Compound  System  Theory  Remark  Result
W_Hf substitutional defect near the interface of amorphous HfO2 on 1L WS2  d = 2.2 Å from interface 1 into a-HfO2, local coordination 7 × O  TASK  one site in one model; the defect moves or rebonds away from this site; not converged with the cell's size; its depth differs with its charge; the same calculation in HSE06 missed its lab check  effective correlation energy U for defect charge q = +1 -0.07 eV; effective correlation energy U for defect charge q = 0 -0.05 eV
hydroxylated (010) face of beta-Ga2O3 bearing 5.8 terminal and 5.8 bridging OH groups per square nanometer  C atom (in C2H6GaO; bonded to 3 H and C) of the adsorbed product of the step O-GaEt2* + H2O → O-GaEt(OH)* + C2H6 (earlier: GaEt3 binds at O-H and loses Et as C2H6), surface concentration Γ = 0.73 nm⁻²  r2SCAN ΔSCF on r2SCAN+rVV10 geometries  its lab check passed, but had no case like this; the product may have lower forms  C 1s core-level binding energy (CLBE, from the surface's pre-adsorption vacuum level, aligned to one measured peak) 290.03 eV
the reaction CH3CH(CH3)OH* → CH3CH(CH2)OH* + H* on Rh(111) precovered with 1.9 (EtCp) per nm²  1.57 nm² cell  rev-vdW-DF2  this method missed its lab check on clean surfaces' barriers; any barrier to entering the layer is left out  saddle-point energy with respect to the gaseous reactant 0.10 eV
W/graphene (single adatom) at 3% biaxial tension  -  rev-vdW-DF2  the same calculation in r2SCAN+rVV10 missed its lab check on metal adatoms; functionals disagree on its spin  adsorption energy relative to the free atom (negative = bound) -1.181 eV
α-cristobalite SiO2(101) slab bearing 4.9 single silanols (≡Si-OH) per square nanometer of surface  band of the Mo-H stretch of MoH bonded to three Cl and O (one mode per cell) at the reacting site after the step O-MoCl4* + SiH4 → O-MoHCl3* + SiH3Cl (earlier: MoCl5 binds at O-H and loses Cl as HCl), 1.6 nm² per periodic cell  rev-vdW-DF2  such values missed their lab check in r2SCAN+rVV10; the product may have lower forms  vibrational frequency in the harmonic approximation 1928 cm^-1
CH3 on the Mo/Si-terminated (110) surface of tetragonal MoSi2  -  detailed balance with unit sticking on r2SCAN+rVV10//rev-vdW-DF2  the same calculation in rev-vdW-DF2 missed its lab check on binding energies  log₁₀ of the desorption rate coefficient in s⁻¹ at 200 °C -2.4; log₁₀ of the desorption rate coefficient in s⁻¹ at 300 °C 0.9; log₁₀ of the desorption rate coefficient in s⁻¹ at 400 °C 3.3
interstitial H near the interface of orthorhombic HfO2(100) on amorphous Al2O3  6.3 Å into the orthorhombic HfO2 from interface 2, bonded to 1 O at charge +1, bonded to 2 Hf at charge -1  HISS  one site in one model; shallow levels aren't counted; its depth differs with its charge  favored charge state at EF = EV of orthorhombic HfO2 1 e; favored charge state at EF = EC of orthorhombic HfO2 -1 e
adsorbed HBr on Cu(100) with a c(2×2) Cl overlayer at 0.5 ML coverage in four-fold hollow sites  0.99 intact molecules per nm²  r2SCAN+rVV10  -  net charge of the adsorbed species by Bader partitioning 0.00 e; change in work function on adsorption (ΔΦ) 0.25 eV